Computed values

Calculations on HfZrCo2Zn (space group Imm2) (+0.75% uniaxial strain along [010]) with revTPSS yield a density of states N(E) averaged over approximately EF ± 0.2 eV of 0.897 states/eV per atom.

Calculations on NiPt4Al5 (space group P4/mmm) with LDA (VWN) yield a density of states N(E) averaged over approximately EF ± 0.2 eV of 0.355 states/eV per atom.

With GGA-PBEsol, we obtain for AlSb (space group P63/mmc) a density of states N(E) averaged over approximately EF ± 0.2 eV of 0.377 states/eV per atom and a ⟨vF⟩ of 7.825 10⁵ m/s.

Calculations on 1T-TaTe2 (space group P-3m1) with r2SCAN+SOC yield a density of states N(E) averaged over approximately EF ± 0.2 eV of 0.635 states/eV per atom.

With r²SCAN, we obtain for NbAl2 (space group P2/m) a density of states N(E) averaged over approximately EF ± 0.2 eV of 0.456 states/eV per atom, a directionally averaged bare plasma frequency of 4.500 eV and a ρ0λ averaged over transport directions of 13.94 10⁻¹⁶ Ω m².

With r²SCAN, we obtain for NiSnIn (space group Imma) a density of states N(E) averaged over approximately EF ± 0.2 eV of 0.442 states/eV per atom, a directionally averaged bare plasma frequency of 6.100 eV and a ρ0λ averaged over transport directions of 11.40 10⁻¹⁶ Ω m².

With MS-PBEl, we obtain for Mo3S4Se2 (space group P3m1) (lattice fixed to that of Zr3S4Se2) a density of states N(E) averaged over approximately EF ± 0.2 eV of 0.636 states/eV per atom, a spin polarization near the Fermi level of 99.99 % and a maximum atom-resolved spin moment of 1.934 μB.

Calculations on V3Re (space group P4/mmm) with HSE yield a density of states N(E) averaged over approximately EF ± 0.2 eV of 0.698 states/eV per atom and a ⟨vF⟩ of 5.636 10⁵ m/s.

With r²SCAN, we obtain for Hf2PbC MAX phase (+0.75% biaxial strain parallel to (0001)) a density of states N(E) averaged over approximately EF ± 0.2 eV of 0.363 states/eV per atom, an energy difference ΔE with respect to the unstrained lattice of 1.854 meV per atom and an avg. in-plane stress (+ = tension) of 2.205 GPa.

Calculations on Ca2LaS3 (space group P-3m1) with HSE yield a density of states N(E) averaged over approximately EF ± 0.2 eV of 0.218 states/eV per atom.

With mBEEF, we obtain for BaMgGa3 (space group I-4m2) a density of states N(E) averaged over approximately EF ± 0.2 eV of 0.371 states/eV per atom.

With GGA-PBEsol, we obtain for Ta3V2W (space group Cmmm) a density of states N(E) averaged over approximately EF ± 0.2 eV of 1.287 states/eV per atom, a polycrystalline shear modulus in the Voigt-Reuss-Hill approximation of 70.93 GPa, a modulus of elasticity (Hill average) of 192.1 GPa, a Poisson's ratio νH in the Hill approximation of 0.354, a longitudinal wave speed cL in a polycrystal of 4.652 km/s and a transverse elastic wave velocity in the polycrystal of 2.211 km/s.

Calculations on MgTiPtIr (space group F-43m) with GGA-PBEsol yield a density of states N(E) averaged over approximately EF ± 0.2 eV of 0.693 states/eV per atom, a ⟨vF⟩ of 4.114 10⁵ m/s, a directionally averaged bare plasma frequency of 4.875 eV and a ρ0λ averaged over transport directions of 9.676 10⁻¹⁶ Ω m².

With HSE, we obtain for Ba2MgAl7 (space group P-4m2) (remark: doubtful) a density of states N(E) averaged over approximately EF ± 0.2 eV of 0.232 states/eV per atom.

With DFT-LDA, we obtain for TiNiGa (space group P-62m) (-0.5% biaxial strain parallel to (10-10)) a density of states N(E) averaged over approximately EF ± 0.2 eV of 0.670 states/eV per atom.

With r2SCAN+D3(BJ), we obtain for VPtS3Se (space group P3m1) a density of states N(E) averaged over approximately EF ± 0.2 eV of 0.277 states/eV per atom, a spin polarization near the Fermi level of 79.66 %, a polycrystalline shear modulus in the Voigt-Reuss-Hill approximation of 17.99 GPa, a modulus of elasticity (Hill average) of 47.25 GPa, an elastic stiffness coefficient c11 of 114.2 GPa and an elastic stiffness coefficient c12 of 76.29 GPa.